First-principles data

[GAM] Mg₂ScNi₉ (R-3m), -1% biaxial strain in the (0001) plane: magnetization M = 0.21 μB/atom
[DFT (LDA)] VAu₃ (Pm-3m): magnetization M = 0.82 μB/atom
[SOGGA] NbMn₃Ga₂C₂ (P3m1), spins ferromagnetic: magnetization M = 0.62 μB/atom
[WC] CoNi2Hg (P4/mmm): magnetization M = 0.66 μB/atom
[DFT-r2SCAN] Co₃Pt₄Cu₅ (P3m1), +1.5% uniaxial strain along [11-20], other dimensions held: magnetization M = 0.51 μB/atom
[DFT-PBEsol] CoNi5 (C2/m): magnetization M = 0.79 μB/atom
[r2SCAN-L] CoAl₂SO₈ (Cmmm), -1.6% biaxial strain in the (001) plane: magnetization M = 0.08 μB/atom
[DFT-r2SCAN] MnBPb (P2₁/m), spins parallel: magnetization M = 1.25 μB/atom
[BEEF-vdW] Fe₂NiB (I-4), +1% uniaxial strain along [001]: magnetization M = 1.18 μB/atom
[DFT-PBEsol] ScCu2TaO6 (R3) (remark: doubtful): magnetization M = 0.20 μB/atom
[N12] Ni₉AlSn₂ (P4/mmm), on the lattice of Pt9AlSn2: magnetization M = 0.07 μB/atom
[sX-LDA] double perovskite Ba2NiMoO6 (Fm-3m): magnetization M = 0.20 μB/atom
[DFT-PBEsol] FeCoNi₂ (Pmm2): magnetization M = 1.36 μB/atom
[OFR2] Cr₂GaN (P6₃/mmc): magnetization M = 1.11 μB/atom
[TASK] MoInF₆ (Fm-3m): magnetization M = 0.38 μB/atom
[DFT-PBEsol] Mn₂Pd₃Ag₄Au₂ (C2/m), spins ferromagnetic: magnetization M = 0.78 μB/atom